Simulation summary

HSE run on 4H-carborundum, antimony dopant on a carbon site (SbC), at the 2b Wyckoff position with 4 Si nearest neighbours, average distance 1.88 Å finished: nearest-neighbour Sb–Si distance, charge state 0 = 2.32 Å, off-center displacement of Sb (charge state 0) = 0.03 Å